| Crystal | Symmetry | System | Theory | Remark | Result | observed |
|---|---|---|---|---|---|---|
| Ti₂CaBaO₆(1 1 0) slab | I4mm | - | G₀W₀@r²SCAN, with the vacuum from r²SCAN | from the mean of two faces 2.7 eV apart; a learned potential puts a cut that couldn't be used 0.11 J/m² lower | E_vac − E_VBM (G0W0, lowest-energy surface) 5.87 eV; electron affinity from one-shot GW 1.99 eV | - |
| GaCu₂S₃ | Cc | - | r²SCAN | - | magnetic moment per atom 0.0 Bohr magnetons per atom | - |
| HfAsSe | Immm | - | r²SCAN+rVV10 | - | formation energy -1.2 eV per atom | - |
| Zr₂HfC₃(101̄2) slab | P3̄m1 | slab: large | r²SCAN | - | adsorption energy of OH calculated with the r²SCAN functional -0.25 eV | - |
| Bi7GaGe8Te20 | P3m1 | - | DFT-LDA | - | ρ 7.48 g/cm^3; energy relative to competing phases 20 meV atom⁻¹ | - |
| LaCrO3 | Pnma | - | HSE | - | theoretical energy band gap 4.4 eV | optical gap 3.4 eV (orthorhombic, optical measurement) |
| Ga₂MnHg₄Te₈ | I4̄m2 | - | r²SCAN+rVV10 | - | magnetic moment per atom 0.0 Bohr magnetons per atom | - |
| GeAs₂Te₄(112̄0) slab | R3m | - | r²SCAN+rVV10 | - | surface energy 0.5 J/m^2 | - |
| Ag₂SiSe₃ | Cmc2₁ | point defect B_Si | the study of a defect (r²SCAN+rVV10, against HSE06's band edges) | - | mid-gap defect formation energy in the most favourable chemical-potential limit -0.03 eV | - |
| SnCoHf(1 1 0) slab | F4̄3m | no spin | r²SCAN | - | WF 4.1 eV | - |
| Co₅Si | Pmmn | - | r²SCAN | - | ρ 8.25 g/cm^3; energy relative to competing phases 72 meV atom⁻¹; cohesive energy E_c 4.80 eV per atom; D(E_F) 0.67 per eV per atom | - |
| AlGeO₃ | P3̄1m | - | r²SCAN | - | formation energy -2.5 eV per atom | - |